DFT results

- YIrCuSi2 [I-4m2]: r2SCAN electric field gradient Vzz at Ir -14.3 ×10²¹ V/m², EFG asymmetry (Ir) 0.00, magnitude of CQ(Ir) 282 MHz, position of the highest-frequency peak in the iridium NQR spectrum 141 MHz
- Ag7Au3Sb [P3m1]: r2SCAN electric field gradient Vzz at Au 12.2 ×10²¹ V/m², EFG asymmetry (Au) 0.74, magnitude of CQ(Au) 161 MHz, position of the highest-frequency peak in the gold NQR spectrum 87.6 MHz
- La3Si [Pnma]: r2SCAN electric field gradient Vzz at Si 1.43 ×10²¹ V/m², EFG asymmetry (Si) 0.96
- IrCuZn3 [C2/m]: r2SCAN electric field gradient Vzz at Ir -2.15 ×10²¹ V/m², EFG asymmetry (Ir) 0.62, magnitude of CQ(Ir) 42.4 MHz, position of the highest-frequency peak in the iridium NQR spectrum 22.5 MHz
- BaYAuS3 [Cmcm]: r2SCAN electric field gradient Vzz at Au -14.0 ×10²¹ V/m², EFG asymmetry (Au) 0.76, magnitude of CQ(Au) 185 MHz, position of the highest-frequency peak in the gold NQR spectrum 101 MHz
- Ru2Ir3 [C2/c]: r2SCAN electric field gradient Vzz at Ru 0.65 ×10²¹ V/m², EFG asymmetry (Ru) 0.15, magnitude of CQ(Ru) 7.25 MHz, position of the highest-frequency peak in the ruthenium NQR spectrum 2.16 MHz
- HfIrAu [I4mm]: r2SCAN electric field gradient Vzz at Ir -36.2 ×10²¹ V/m², EFG asymmetry (Ir) 0.00
- VPd2Au2 [I4/mmm]: r2SCAN electric field gradient Vzz at Au 2.58 ×10²¹ V/m², EFG asymmetry (Au) 0.20, magnitude of CQ(Au) 34.2 MHz, position of the highest-frequency peak in the gold NQR spectrum 17.2 MHz